Simulation summary

rVV10 gives Se8Sn2TaTi in C2/m, no. 12 a density of states within about 0.4 eV of the Fermi level of 0.391 states/eV per atom.
vdW-DF2 gives HfMoSi6Ti in P2, no. 3 a density of states within about 0.4 eV of the Fermi level of 0.295 states/eV per atom.
GGA-PBEsol gives Mg3AuZn8 in R3m a density of states within about 0.4 eV of the Fermi level of 0.251 states/eV per atom, a shear modulus (Hill average) of 40.52 GPa, a Young's modulus (Hill average) of 104.9 GPa, an elastic constant C11 of 147.7 GPa, an elastic constant C12 of 59.96 GPa and an elastic constant C13 of 46.62 GPa.
r2SCAN+rVV10 gives the point defect Hf_{Mo} in D019 Co3Mo (substitution level 1/6) a density of states within about 0.4 eV of the Fermi level of 0.678 states/eV per atom, a spin polarisation near the Fermi level of -6.85 %, a net spin moment of the cell of 9.298 μB and a largest spin moment on one atom of 0.772 μB.